Q: What does vdW-DF3-opt1 give for Pt2Ag7 (space group P-62m)?
A: The density of states within about 0.4 eV of the Fermi energy is 0.379 states/eV per atom.

Q: What does HSE give for the (100) face of Ca2LaIr (space group Pnma) (11.3 Å slab) (remark: doubtful: it includes the strain energy of another functional's geometry)?
A: The specific surface energy is 0.83 J/m².

Q: What does HSE give for Zr substituting for Sb (site 2 of 2) in hexagonal GeSb4Te7 (space group P-3m1) (1 in 16) (remark: doubtful: it includes the strain energy of another functional's geometry)?
A: The substitutional energy is -1.88 eV.

Q: What does HISS give for the (010) surface of AgInTiS3 (space group Cmcm) (7.6 Å film) (remark: doubtful: it includes the strain energy of another functional's geometry)?
A: The specific surface energy is 0.41 J/m².